Calculated properties

SnGeSe4 (P2/m) / PBE+D3(BJ) / unit-cell parameter a 5.921 Å / lattice constant b 3.726 Å / unit cell dimension c 6.473 Å / ρ 5.899 g/cm³ / mean nearest-neighbour distance 2.622 Å / β angle of the conventional unit cell 90.05 deg
SbAs3P3I3, 2D slab / GGA-PBEsol / density of states within about 0.4 eV of the Fermi energy 0.257 states/eV per atom
hexagonal Ge2Bi2Te5 (P-3m1, trigonal), neutral Te-site vacancy (V_Te) (next to 6 Ge), 36-atom cell, from the pure elements / r2SCAN+rVV10 / defect formation energy 2.6 eV
Ta2NbGe4Si2, (001) film, about 13 Å thick (on the ordered crystal's own axes), with V for the outermost Ge / LDA / density of states within about 0.2 eV of the Fermi energy 0.991 states/eV per atom / DOS spin polarization near E_F -12.51 % / highest spin moment of any atom 0.450 μ_B
ordered Sn0.25Si0.75 (C2/m, monoclinic), As replacing Sn (As_Sn), 1 in 8 / r²SCAN / density of states within about 0.4 eV of the Fermi energy 0.179 states/eV per atom
ordered Ga0.5Al2.5N2As (P3m1, trigonal), C replacing N (C_N) (site 1 of 4), 1 in 16 / GGA-PBE / unit-cell parameter a 3.391 Å / unit cell dimension c 17.34 Å / average distance from the impurity site to the 4 nearest atoms 1.977 Å / relative change in volume per atom 0.199 %
CsKPO3F (Pnma) / LDA (remark: doubtful: it includes the strain energy of another functional's geometry) / ΔE_f -2.7 eV per atom
ordered AlP0.2As0.8 (100) (I-4, tetragonal), 4.5 Å film / GGA-PBEsol / CBM depth below vacuum 4.9 eV
NaBiSSe (R3m), (11-20) surface, 4.1 Å film / GGA-PBE / surface energy 0.2 J/m^2
spinel CdIn2O4 (Fd-3m), neutral Cd interstitial, 28-atom cell / GGA-PBEsol / largest displacement of a host atom 1.673 Å
FeCu4Al5 (010) (C2/m, monoclinic), 6.0 Å film / EAM (force field) / surface energy 1.1 J/m^2
ordered Ba0.5Sr0.5FI (P21/m, monoclinic), S replacing F (S_F) (next to 1 Ba, 2 F and 2 Sr), 1 in 8 / GGA-PBEsol / substitution energy E_sub 5.2 eV
PbSnSeTe (11-20) (R3m, rhombohedral), 8.8 Å film / LDA / VBM depth below vacuum 4.8 eV
VTaNbC3 (Imm2), (010) surface, 4.4 Å film / GGA-PBE / mean nearest-neighbour distance 2.101 Å / vertical distance between the film's topmost and bottommost nuclei 2.396 Å / shortest nearest-neighbor distance 2.068 Å
ordered CsBr0.5Cl0.5 (R-3m, rhombohedral) / MACE-MPA-0 (machine-learned potential) / volume per atom 46 Å^3/atom
AgCuAl3 (11-20) (P3m1, trigonal), 8.4 Å film / GGA-PBE (remark: doubtful) / density of states within about 0.2 eV of the Fermi energy 0.259 states/eV per atom